Simulation summary

InAl3P4 [P-43m], O on P's site, an ordered alloy, with the pure elements as reservoirs by HSE06 (remark: not checked against measurements) => energy of defect formation with the Fermi level at the gap centre -1.26 eV, equilibrium charge state for a mid-gap Fermi level 1 e, defect formation energy ΔHD,q (q = +1, EF = EV) -2.46 eV, defect formation energy ΔHD,q (q = -1, EF = EV) 0.49 eV
the reaction NbCl5* → NbCl4* + Cl* on Si-terminated NbSi2(10-12) precovered with 13.7 Si per nm², 1.53 nm² cell by r2SCAN+rVV10//rev-vdW-DF2 (remark: the same calculation in rev-vdW-DF2 missed its lab check on clean surfaces' barriers; the layer has a lower arrangement that the search missed; the surface itself rearranges) => transition-state energy referenced to the vapour-phase reactant -1.45 eV, difference in gas-referenced transition-state energy between the covered and clean surfaces (covered − clean) 1.12 eV
the reaction Al(CH3)2Cl* → Al(CH3)Cl* + CH3* on Al-terminated Al3Ta(110) precovered with 5.7 I per nm², 1.4 nm² cell by rev-vdW-DF2 (remark: this method missed its lab check on clean surfaces' barriers; the surface itself rearranges; the saddle is mainly another motion than the bond's breaking) => transition-state energy referenced to the vapour-phase reactant -0.66 eV
a-GeSe, reaction Ge-Ge + H2 → Ge-H + H-Ge of one molecule with one Ge-Ge bond, at one 2.52 Å bond picked as typical, with the attacked Ge bonded to 4 Ge, and the leaving Ge to 2 Se and 2 Ge at angles of 85°, 114° and 120° to the bond by transition-state theory on r2SCAN+rVV10 (remark: not checked against measurements; a learned potential made the glass; other bonds change too; the highest of 3 saddles; no tunnelling or back reaction) => decadic logarithm of the kinetic prefactor in s⁻¹ with the zero-point vibrational term at 25 °C 12.7, base-10 logarithm of the unimolecular rate constant in s⁻¹ for reaction of the pre-reactive complex at 400 °C 3.3, log10 of the reaction rate per bond in s⁻¹ at 400 °C, in equilibrium with the gas at 1 bar -3.7, decadic logarithm of the kinetic prefactor in s⁻¹ with the zero-point vibrational term at 400 °C 12.3, base-10 logarithm of the unimolecular rate constant in s⁻¹ for reaction of the pre-reactive complex at 900 °C 7.0, log10 of the reaction rate per bond in s⁻¹ at 900 °C, in equilibrium with the gas at 1 bar 0.9
O adsorbed on clean Ag(100), coverage 3.0 nm⁻², reaction O(g) → O(surface), periodic surface cell, 1.33 nm² in area by r2SCAN+rVV10 (remark: this method missed its lab check) => mean energy of reaction for building up this coverage from zero -3.86 eV
RhCl on Al/Rh-terminated RhAl(110) with 5.9 preadsorbed Al(CH₃) per nm², slab area 1.01 × 10⁻¹⁴ cm² per cell by rev-vdW-DF2 (remark: this method missed its lab check on clean surfaces) => reaction energy of formation from solid rhodium, gaseous HCl and gaseous H₂ -1.39 eV, weakening of adsorption relative to the clean surface (positive if weaker) -1.24 eV
amorphous ternary oxide containing indium and zinc in a mole ratio of 2 to 1, O atom (bonded to 3 In and 1 Zn; 3.48 Å from the defect) at interstitial H (charge -1; as a hydroxyl; nearest metals In at 2.5 Å, Zn at 2.5 Å, In at 2.6 Å, In at 2.7 Å and In at 3.0 Å) by r2SCAN (remark: not checked against measurements; a learned potential made the glass; it may ionize in a larger cell; metals trap two of the electrons, and in HSE06 such forms are almost never as stable as charge +1; without the cell's charged background, about 0.2 eV higher per unit of positive charge; with the core hole its sign may differ) => initial-state O 1s core-level shift (CLS) from the mean O binding energy in the defect-free film -0.54 eV, initial-state oxygen 1s core-electron binding energy minus that of the same atom without the defect -0.27 eV
Si2N2O [Cmc21], C on N's site next to P on Si's site, charge +1, spin 1/2, about C1 symmetry, nucleus: Si with 1 O at 1.69 Å and 3 N at 1.71 Å, 4.29 Å from the atom with the most spin by PBEsol on HSE06 geometries => integrated spin magnetization in the atom's Voronoi volume 0.002 electrons
H₂O₂(ads) → 2 OH(ads) on Rh(111) with 6.0 preadsorbed Cl atoms per nm², slab area 1.01 × 10⁻¹⁴ cm² per cell by harmonic transition-state theory on optB88-vdW//rev-vdW-DF2 (remark: the same calculation in rev-vdW-DF2 missed its lab check on clean surfaces' barriers; the saddle has no imaginary mode on a rigid slab; any barrier to entering the layer is left out; the saddle is mainly another motion than the bond's breaking) => log₁₀ of the reaction probability per gas-surface collision at 300 °C, without blocking by the layer 0.0
gas-phase protolysis SiH(CH3)3 + CH3C(O)OH → Si(CH3)3(OC(CH3)(O)) + H2 by ωB97X-D3(BJ) => ΔS‡ (298 K, 1 bar, singlet path, vs. separated reactants) -163.7 J/(mol K), ZPE contribution to ΔH‡ relative to the separated reactants on the singlet surface -7.1 kJ/mol
amorphous InGaZnO_x (In/Ga/Zn molar ratio 1/4/1), O atom (neighbours Ga at 1.86 Å (which has 5 O), Ga at 2.05 Å (5 O), In at 2.13 Å (5 O); 1.92 Å from the defect) at an O vacancy (charge +2; the missing O was bonded to 3 Ga; nearest metals Ga at 1.8 Å, Ga at 2.1 Å, Ga at 2.3 Å, In at 2.8 Å and Ga at 3.3 Å), convolved with a 1 eV broadening function, energies calibrated on the observed peak of ZnO by r2SCAN with half a core hole (remark: such values missed their lab check; a learned potential made the glass; includes a lasting rearrangement of the glass) => rising-edge energy at 0.25 Mb in the O K-edge absorption spectrum 531.63 eV, O K-edge XAS centroid (528–548 eV) 538.80 eV, O K-edge XAS peak position (1st of 3 peaks) 535.1 eV, O K-edge absorption peak energy (2nd of 3 peaks) 539.0 eV, O K-edge photoabsorption peak location (no. 3 of 3) 547.0 eV
rhombohedral perovskite lanthanum aluminum oxide, Hf–H defect pair (Hf_Al–Hᵢ), charge 0, C1 symmetry, local vibrational mode: the 3rd highest of 3 found about its light atoms by r2SCAN => fraction of the mode's kinetic energy localized on the defect's H atom 0.94, fraction of the mode's kinetic energy on one O atom 2.05 Å from the defect H atom 0.03, fraction of the mode's kinetic energy on one O atom 2.06 Å from the defect H atom 0.03, angle between the c axis and the displacement of the defect H atom 77 degrees
wurtzite aluminum nitride [P6₃mc], substitutional C on the Al site (C_Al), spin state with total moment 1 μB for defect charge -2 and 0 μB for defect charge -3, metastable form of the defect at charge -3 by r2SCAN (remark: it has rearranged away from the named sites; one charge is never the lowest (negative U); one vibration describes it poorly; such values missed their lab check) => Huang–Rhys factor S for relaxation in charge state -2 from the geometry of charge state -3 18, effective phonon energy ħΩ in charge state -2, along the -2/-3 configuration coordinate 66 meV, Huang–Rhys factor S for relaxation in charge state -3 from the geometry of charge state -2 34, effective phonon energy ħΩ in charge state -3, along the -2/-3 configuration coordinate 49 meV, emission linewidth at 0 K for hole capture by the -3 charge state 0.43 eV
amorphous SiOCN with 11 at.% H (Si₄₀O₄₀N₁₈C₁₀H₁₄ model), reaction Si-N + HBr → Si-Br + H-N of one molecule with one Si-N bond, a 1.75-Å bond chosen so that both the transition state and the product are low in energy, with 2 O and 2 N on the attacked Si and 3 Si on the leaving N at 125° and 126° to the bond by r2SCAN+rVV10 (remark: this method missed its lab check on reaction energies; the glass is a bond-switching model) => ΔrG at 25 °C and gas partial pressures of 1 bar each -0.37 eV, ΔrG at 400 °C and gas partial pressures of 1 bar each 0.21 eV, ΔrG at 900 °C and gas partial pressures of 1 bar each 0.96 eV
amorphous InGaZnO_x (In/Ga/Zn molar ratio 1/3/6), Ga atom (bonded to 4 O; 2.73 Å from the defect) at interstitial H (charge +1; as a hydroxyl; nearest metals Zn at 2.5 Å, Ga at 2.7 Å, In at 2.8 Å, Zn at 3.0 Å and Zn at 3.1 Å) by r2SCAN (remark: not checked against measurements; a learned potential made the glass; without the cell's charged background, about 0.2 eV higher per unit of positive charge; with the core hole its sign may differ) => initial-state Ga 1s core-level shift (CLS) from the mean Ga binding energy in the defect-free film 0.07 eV, initial-state gallium 1s core-electron binding energy minus that of the same atom without the defect -0.18 eV
Sc at the coincidence interface of Cu(111) with N-terminated TiN(111), substituting on the most open Cu site, one solute atom per 0.66 nm², matched at 4:3 surface cells, rotated by 30°, TiN strained by -2.4% and -2.4% by r2SCAN (remark: not checked against measurements; an idealized interface, with no sites tried inside the TiN; the two sides sheared, so it depends on the coverage) => energy change on moving the solute from a substitutional site in bulk Cu to the segregation site 0.01 eV
zircon (ZrSiO₄), substitutional Ba on the Zr site (Ba_Zr) by HSE06 => PL FWHM (300 K, electron capture, initial charge -1) 0.61 eV
monoclinic zirconium oxide, Ge–Mg defect pair (Ge_Zr–Mg_Zr), charge -1, spin 1/2, about C1 symmetry, nucleus: Zr with 7 O at 2.04 to 2.29 Å, 6.69 Å from the atom with the most spin by HSE06 (remark: this charge is never the stable one) => ⁹¹Zr quadrupole coupling constant CQ -24.6 MHz, quadrupolar asymmetry parameter ηQ 0.14, integrated spin magnetization in the atom's Voronoi volume 0.000 electrons
Mo(110), with half a layer of O in threefold hollows (2×1), Cl atom (bonded to 3 Mo of the surface) of reacted ClF3 (split into Cl (on Mo) and 3 × F (on Mo)), coverage 0.89 per nm² by r2SCAN ΔSCF on r2SCAN+rVV10 geometries (remark: not checked against measurements; other products may be lower) => EB(Cl 2p3/2) + Φ(adsorbate-free surface) − EB(Cl 2p3/2 of Cl bonded to 3 F in gas-phase ClF₃) -9.00 eV, Cl 2p3/2 binding-energy shift excluding final-state relaxation, with the pre-adsorption surface work function added (reference: Cl bonded to 3 F in gas-phase ClF₃) -5.17 eV, final-state (FS) term of the Cl 2p3/2 CLS (ref. Cl bound to 3 F in ClF₃ gas, adsorbate-free surface WF added) -3.83 eV
low-density amorphous InGaZnO₄ (5.53 g/cm³), Ga atom (bonded to 4 O; 3.51 Å from the defect) at two interstitial H from a split H2 (charge 0; as one H on metal and a hydroxyl; the metals nearest to either H are Zn at 1.6 Å, Ga at 2.4 Å, Zn at 2.5 Å, Ga at 2.6 Å and Zn at 2.7 Å) by LAK on r2SCAN geometries (remark: such values missed their lab check; a learned potential made the glass) => ⁷¹Ga quadrupolar coupling constant C_Q 18.5 MHz
cassiterite (stannic oxide), substitutional Mn on the Sn site (Mn_Sn), total magnetic moment 3 μB for q = 0 and 4 μB for q = -1 by HISS (remark: such values missed their lab check) => classical (Franck-Condon) emission energy for radiative electron capture at charge 0 0.25 eV, vertical optical ionization energy, electron to the conduction band, initial charge state -1 2.71 eV, photon energy of vertical emission on hole capture at charge -1, if radiative 1.34 eV, vertical photoionization energy for hole emission from charge state 0 3.80 eV
TiSi [Pnma], I trapped at a vacancy of Si, I next to 7 Ti and 3 Si, including the vacancy's formation, I taken from HI with release of H2, removed Si referred to the pure element by r2SCAN+rVV10 on rescaled r2SCAN geometries (remark: not checked against measurements) => energy of solution ΔE_sol (ZPE not included) 4.28 eV, solution energy including r2SCAN zero-point energy 4.31 eV
α-cristobalite SiO2(101) with 4.9 single silanols per nm², S atom (in C8H21HfN2S; bonded to H and Hf; accepting an H bond from O) of the adsorbed product of the step O-Hf(NEt2)3* + H2S → O-Hf(NEt2)2(SH)* + HNEt2 (earlier: Hf(NEt2)4 binds at O-H and loses NEt2 as HNEt2), coverage 0.61 per nm² by r2SCAN+rVV10 (remark: the product may have lower forms) => d(S–H) 1.35 Å, d(S–Hf) 2.51 Å, d(H···A) of the H-bond accepted from O 2.14 Å, vertical position with respect to the top non-H surface atom prior to adsorption 1.9 Å
bare tetragonal SrTiO3(001), SrO-ended, ordered monolayer of the phosphonic acid C18H39O3P (R-PO(OH)2 → RPO3H* + H*, R = octadecyl, H* on a surface anion), 3-molecule cell, 4.95 molecules/nm² by rev-vdW-DF2 (remark: this kind of calculation missed its lab check) => d_SAM (top uncoated-surface atom to top adsorbate atom, excl. H) 23.2 Å
monoclinic HfO2 [P21/c], F on O's site next to In on Hf's site, on the O site with 3 Hf neighbours at a mean 2.08 Å, net spin 1 μB at charge +1 and 0 μB at charge 0 by HISS => ΔQ in the one-dimensional configuration coordinate diagram (+1/0) 3.40 amu^½ Å, maximum displacement of any atom between the q = +1 and q = 0 geometries 0.17 Å
tungsten carbide [P6̄m2], diffusion of interstitial F, kick-out path with F replacing lattice C, fastest axis [001], HF and H₂ partial pressures of 1 bar each, dilute limit, compound formation neglected by r2SCAN+rVV10 + harmonic transition-state theory on rescaled r2SCAN geometries and vibrations (remark: not checked against measurements; a lower path may have been missed) => base-10 logarithm of the permeability in atoms per meter per second at 100 °C -99.0, base-10 logarithm of the permeability in atoms per meter per second at 400 °C -46.9, base-10 logarithm of the permeability in atoms per meter per second at 800 °C -22.6
amorphous ternary oxide containing indium and zinc in a mole ratio of 1 to 2, O atom (bonded to 1 In and 3 Zn at 1.97 to 2.16 Å) (the lower in coupling of 2 such), no defects, quench #4 by r2SCAN with semicore states (remark: such values missed their lab check; a learned potential made the glass) => nuclear quadrupole coupling constant C_Q of ¹⁷O -2.54 MHz
one Br atom on free-standing graphene with a hole left by removing the six carbons of one ring, as landed by HSE06-D3(BJ) on r2SCAN+rVV10 geometries => net magnetic moment 1 Bohr magnetons, largest antiparallel atomic moment, magnitude in the PAW sphere 0.56 Bohr magnetons, magnitude of the largest atomic moment in its PAW sphere 0.56 Bohr magnetons
the reaction SiH3Cl* → SiH3* + Cl* on Ni/Si-terminated NiSi(111) precovered with 1.9 (Cp) per nm², 1.54 nm² cell by rev-vdW-DF2 (remark: not checked against measurements; an adsorbed state may be short-lived) => reaction energy with each species adsorbed separately -1.32 eV
reaction of HF with In(OH)₂(H₂O)–OIn(OH)₂(H₂O) (model compound for In₂O₃) that cleaves the In–O linkage in aqueous solution, 3 additional explicit H₂O, etchant at 1 mol L⁻¹, path starting with binding of the new group at the metal center by ωB97M-V/C-PCM//B3LYP-D4 (remark: this method missed its lab check; the change with temperature is unreliable; the metal has fewer neighbors than in many solids, so may react far more easily than its film; the metal may hold too few waters; ωB97M-V's barriers on metals are below measured ones; forms with a further bridge, which can be much lower, were left out) => log10 of the per-bond transition state theory rate in s⁻¹ at 80 °C in 1 M etchant 6.4
4H-silicon carbide [P6₃mc], complex formed by substitutional vanadium on the Si site and a H interstitial, 4H polytype, charge +1, spin 1/2, on the quasi-cubic site of Si, about C1 symmetry, nucleus: Si with 4 C at 1.85 to 1.95 Å and 1 V at 2.62 Å, 2.62 Å from the atom with the most spin by r2SCAN on HSE06 geometries => integrated spin magnetization in the atom's Voronoi volume 0.018 electrons
Ta in fcc Cu at the Σ = 11 symmetric tilt boundary, GB plane (332), rotation axis [11̄0], one segregated atom for every 1.20 nm² of boundary by PBEsol (remark: only its sign in r2SCAN was checked against measurements) => Rice-Wang strengthening energy per solute atom (positive = strengthening, negative = embrittling), solute in its most stable site on either fracture surface 0.25 eV